SiO2 on Si0.75Ge0.25(001) strained to Si, Si dangling bond (backed by two Si and one Ge, a model of the Pb1 centre) near the interface, 1.0 Å into the Si0.75Ge0.25 from interface 1, total charge 0, reaction: Si-H + H2O → Si-OH + H2
functional: RPBE
remark: one path at one site in one model; the products have a lower arrangement; not checked against measurements
energy of the transition state relative to the final state: 1.32 eV
energy of the final state relative to the initial state: 0.65 eV

hydroxylated α-cristobalite SiO₂(101) (4.9 OH/nm², single silanols), etch step (*O)3Zr(OH) + HCl(g) → (*O)3ZrCl + H2O(g) (HCl replacing OH; Zr in place of the reacting Si atom), simulation cell of 1.63 nm²
functional: HSE06-D3(BJ)//r²SCAN+rVV10
remark: r2SCAN+rVV10 missed its lab check on barriers; a higher saddle may lie on the way; the saddle covers only a later part of the step; the saddle covers only part of the step; the saddle may be that of another motion
reverse barrier from the adsorbed products: 0.09 eV

Si0.5Ge0.5(100)-(2×1), with one Cl on each dimer atom, etch step (*Si)SiCl3 + HCl(g) → *SiH + SiCl4(g) (HCl breaking the last Si-Si back bond; once the site has reacted with 2 Cl2), 1.22 nm² cell
functional: rev-vdW-DF2//r²SCAN+rVV10
remark: r2SCAN+rVV10 missed its lab check on barriers; a barrierless path may exist; a higher saddle may lie on the way; includes the strain of a crowded layer; one random arrangement of the alloy; other bonds change too; the saddle covers only a later part of the step; the saddle covers only part of the step
reverse barrier from the adsorbed products: 2.61 eV

As dangling bond (backed by two Ga and one As) near the interface of Al2O3 on As-terminated GaAs(001), 1.6 Å into the GaAs from interface 2, the lower As-terminated (001) face of GaAs against Al2O3, total charge 0, reaction: As• + H2 → As-H + H
functional: r²SCAN+rVV10
remark: one path at one site in one model; the bonds that change differ from those named; the released atom ends up bonded, not free; not checked against measurements
energy of the transition state relative to the final state: 0.23 eV

Si(111) with one Cl on each top Si atom, etch step Cl(g) → Cl (on the site's own Si), with the surface's Si-Si and Si-Si (the named bond) parted (the first reaction of Cl• near the Si-Si back bond of (*Si)2SiCl2; once the site has reacted with 1 Cl2), surface area of 1.15 nm² per cell
functional: RPBE//r²SCAN+rVV10
remark: r2SCAN+rVV10 missed its lab check on barriers; an adsorbed atom starts beneath the surface; another bond may react more easily; includes the strain of a crowded layer; its electronic state is in doubt; semilocal DFT tends to lower or remove radicals' barriers
activation barrier in the reverse direction: 3.21 eV

host O atom near the interface of a-SiO₂ on a-InGaZnO₄, 1.5 Å into the amorphous SiO2 from interface 2, total charge +1, reaction: among the atoms of O-H, a step that breaks Ga-O, Zn-O, Zn-O and O-H and forms Ga-O and O-H
functional: hybrid DFT (HSE06)
remark: one path at one site in one model; a more direct path may be much lower; an end point may not be fully relaxed; more than one step, with one saddle converged; not checked against measurements
energy of the transition state relative to the final state: 1.03 eV

near-interface trivalent silicon (two Si back bonds, one O back bond), HfO₂/SiO₂ bilayer on Si(001), 0.5 Å into the Si from interface 4, the lower (001) face of Si against SiO2, total charge 0, reaction: Si-H + NH3 → Si-NH2 + H2
functional: r²SCAN+rVV10
remark: one path at one site in one model; the products have a lower arrangement; not checked against measurements
energy of the transition state relative to the final state: 1.07 eV
energy of the final state relative to the initial state: 1.65 eV

near-interface Ge dangling bond backed by three Ge, GeO₂ on Ge(001), 0.9 Å into the Ge from interface 1, total charge +1, reaction: Ge-H + H in a bond of the channel → bare Ge + H2
functional: HISS
remark: one path at one site in one model; an end point may not be fully relaxed; more than one step, with one saddle converged; the path dips below its end; not checked against measurements
energy of the transition state relative to the final state: 0.89 eV

Ge₀.₈₇₅Sn₀.₁₂₅ (001) 2x1, clean, fully strained to Ge, in-plane strain −1.9%, reaction BH3(g) → BH2* + H* (dissociative adsorption) at the two atoms of one dimer (bare Ge and bare Ge), A = 2.56 nm² per surface cell
functional: HSE06-D3(BJ)//r²SCAN+rVV10
remark: r2SCAN+rVV10 missed its lab check on barriers; one random arrangement of the alloy; other bonds change too
ΔE‡_rev: 0.12 eV

N vacancy near the interface of Si₃N₄ on polar GaN surfaces, 1.4 Å into the amorphous Si3N4 from interface 2, the N face, (000-1), of GaN against Si3N4, total charge +1, reaction: the N vacancy + H2 → 2 H on its cations
functional: hybrid DFT (HSE06)
remark: one path at one site in one model; the bonds that change differ from those named; not checked against measurements
energy of the transition state relative to the final state: 1.17 eV

bare α-Al2O3(0001), etch step *Al + *OH + HF(g) → *Al-F + H2O(g) (HF turning OH into H2O; once the site has reacted with 1 HF), 1.37 nm² cell
functional: r²SCAN+rVV10
remark: not checked against measurements; a barrierless path may exist; a higher saddle may lie on the way; a lower path may exist; a surface atom is also pulled from its site; the saddle covers only a later part of the step; the saddle covers only part of the step
reverse barrier from the adsorbed products: 0.79 eV

an O vacancy near the interface of amorphous La2O3 on amorphous SiO2, 0.5 Å into the amorphous La2O3 from interface 1, total charge +2, reaction: H in the O vacancy + H on a nearby anion → the vacancy + H2
functional: HISS
remark: one path at one site in one model; the end is hardly a minimum; more than one step, with one saddle converged; not checked against measurements
energy of the transition state relative to the final state: 0.02 eV